First-principles data

We ran r2SCAN with HSE06 band edges on SiGe(110) covered by scandium monosilicide and found that its φ_Bn is 0.758 eV and its φ_Bp is 0.276 eV.